First-principles data

| formula | case | theory | remark | result |
|---|---|---|---|---|
| Cu | vanadium on a lattice site adjacent to a single vacancy, in the lowest form on its migration path | DFT-r2SCAN | - | solute local moment 2.0 μB; difference in total spin moment between the defective and perfect supercells, M(defect) − M(perfect) 2.8 μB |
| InGaZnO4 (amorphous, low density, 5.24 g/cm³) | O atom (bonded to 1 In and 2 Ga at 1.83 to 2.14 Å), defect-free, quenched sample 4 | r2SCAN with semicore states | such values missed their lab check; a learned potential made the glass | ¹⁷O QCC (C_Q) 3.82 MHz |
| Pca2_1 Hf0.5Zr0.5O2 (011) slab in vacuum (8 cation layers) | polar axis c, Hf and Zr in alternate planes, 1×2 cell, with 1 × (OH⁻ added on the positive face and H⁺ added on the negative face) per 75 Å² cell | LDA on r2SCAN+rVV10 geometries | not checked against measurements; sensitive to the arrangement of H | vacuum level difference between the polar faces (positive minus negative) -0.61 eV |
| N_O-H complex near the a-HfO2/a-In3GaZn2O8 interface | 6.4 Å into the amorphous In3GaZn2O8 from interface 1 | DFT-r2SCAN | one site in one model; includes a wider rearrangement of the stack; the passivant doesn't stay bonded at the defect; not checked against measurements | H binding energy relative to interstitial H 6.3 Å into a-In3GaZn2O8, positive if bound, EF at the VBM of a-In3GaZn2O8 0.44 eV |
| amorphous In-Ga-Zn oxide (In:Ga:Zn = 3:1:2) | In atom (with a share of the trapped electrons; neighbours O at 2.09, 2.23 and 2.27 Å; nearest metal In at 2.90 Å; 3.72 Å from the defect) at interstitial H (charge -1; as a hydroxyl; nearest metals Zn at 2.3 Å, Ga at 2.4 Å, Zn at 2.7 Å, In at 2.8 Å and Ga at 2.8 Å) | HSE06 ΔSCF on r2SCAN geometries | not checked against measurements; a learned potential made the glass; it may ionize in a larger cell; metals trap two of the electrons, and in HSE06 such forms are almost never as stable as charge +1; includes a lasting rearrangement of the glass; without the cell's charged background, about 0.2 eV higher per unit of positive charge | In 3d binding energy relative to the average for indium in the defect-free film -0.44 eV |
| the gas-phase reaction AlH2(NEtMe) → AlH2 + NEtMe | - | ωB97M-V//PBE0-D3(BJ) | not checked against measurements | DH_298 (bond dissociation enthalpy) 401.5 kJ/mol; ΔG_rxn at 298 K and 1 bar 350 kJ/mol; ΔG_rxn at 500 K and 1 bar 315 kJ/mol; ΔG_rxn at 700 K and 1 bar 282 kJ/mol |
| CH2CNHC(ads) → CH2CNC(ads) + H(ads) on the Rh(111) surface | - | optB88-vdW//rev-vdW-DF2 | the same calculation in rev-vdW-DF2 missed its lab check | forward activation barrier from the adsorbed reactant 1.33 eV |
| M-phase (P21/c) ZrO2 (001) film with 12 layers of metal ions and vacuum on both sides | bare | r2SCAN+rVV10 | not checked against measurements; the k-mesh can miss a band edge | ionisation energy (mean of both faces) 7.31 eV; depth of the conduction band minimum below the vacuum level, averaged over both faces 3.42 eV; calculated energy gap (counting any surface states) 3.90 eV |